First-principles data

Formula & Symmetry & Case & Theory & Remark & top zone-centre optical mode [cm-1] & lab value \\
\hline
WMoIrAl & Pmmm, no. 47 & - & PET-OMat-S (machine-learned potential) & without LO-TO splitting & 332 & - \\
SrLaPt2Sb2 & P-3m1, no. 164 & - & HSE12s & without LO-TO splitting & 193 & - \\
SrAl2S4 & I422 & - & HSE06 & without LO-TO splitting & 520 & - \\
CdY2PbO6 & R3, no. 146 & - & r2SCAN & without LO-TO splitting & 574 & - \\
Sb3Al2P3As2 & Imm2, no. 44 & - & PBEsol & without LO-TO splitting & 418 & - \\
lanthanum hafnate & Fd-3m, no. 227 & at the lattice parameters of Lu2Hf2O7 & r²SCAN+D3(BJ) & without LO-TO splitting & 867 & unstrained La2Hf2O7 (pyrochlore, Fd-3m): highest zone-centre phonon 755 cm⁻¹ (powder, highest Raman-active mode, F2g, Raman spectroscopy) \\
Al6PSb5 & P3m1 & - & PBEsol & without LO-TO splitting & 413 & - \\
Zn3Se2Te & Imm2, no. 44 & (001) plane strained biaxially by -3% & PBEsol & without LO-TO splitting & 229 & - \\